| Crystal | Space group | System | Functional | Remark | Result |
|---|---|---|---|---|---|
| hexagonal As1 B1 | P6_3/mmc, #194 | free-standing 2D crystal, 4 layers | rev-vdW-DF2 | doubtful | cleavage energy 0.37 J m⁻² |
| tetragonal Ru2 Si1 Zn1 | P4/mmm, #123 | Fe-for-Ru substitution (Fe_Ru), 12.5% Fe | DFT (PBEsol) | - | cell parameter a 2.907 Å; lattice constant c 5.984 Å; change in cell volume per atom -0.604 % |
| rhombohedral Ge1 S1 Sb2 Te3 | R3m, #160 | - | vdW-DF-cx | - | mean atomic volume 28.1 A^3/atom |
| Y2HfGeO7 | Cm | (010) surface, 13.9 Å film | DFT (PBEsol) | - | electron affinity χ 2.00 eV |
| Nb1 O4 Ti1 | - | film with its surfaces parallel to the (100) planes, about 13 Å thick ({110} on the underlying tetragonal axes), with S for the outermost O | DFT (PBEsol) | - | magnetization M 0.04 μB per atom |
| hexagonal C2 Mg1 Y2(11-20) surface | P-6m2, #187 | 5.6 Å film | DFT (PBEsol) | - | surface formation energy 1.34 J m⁻² |
| Cs5Rb6NaO12 | Pmm2 | - | WC | doubtful: it includes the strain energy of another functional's geometry | heat of formation -1.04 eV atom⁻¹ |
| GeSi5N8 | I-4 | neutral Si vacancy (site 1 of 2), 28-atom cell, from the pure elements | DFT-LDA | doubtful: it includes the strain energy of another functional's geometry | E_f 11.30 eV |